Calculated properties

FeCo5O8 in R-3m, no. 166 | PBE+U | largest spin moment on one atom: 4.260 μB
CuInSSe in R3m, no. 160 | LDA (remark: doubtful: it includes the strain energy of another functional's geometry) | formation energy: -0.35 eV/atom
TlIn2P3 in P3m1, no. 156, uniaxially strained by +3% along [1-100] | SevenNet-l3i5 (machine-learned potential) | energy relative to the unstrained cell: 5.795 meV/atom | uniaxial stress, positive in tension: 2.282 GPa
Ga7AlP8 in P3m1, no. 156, (0001) biaxial strain, ε∥ = -3%, ε⊥ = 0 | PET-MAD-S 1.6+D3(BJ) (machine-learned potential) | energy relative to the unstrained cell: 25.60 meV/atom | mean in-plane stress, positive in tension: -7.348 GPa